Computed values

Na4Y2ScInSe8 (space group C2/m) | DFT (PBEsol) | average electron effective mass: 0.16 m0